First-principles data

According to DFT (PBE), Ru [Fm-3m] has a N(E) within ~0.4 eV of EF of 1.125 states/eV per atom. According to DFT (LDA), B2 CoAl [Pm-3m] (remark: doubtful) has a N(E) within ~0.4 eV of EF of 0.401 states/eV per atom.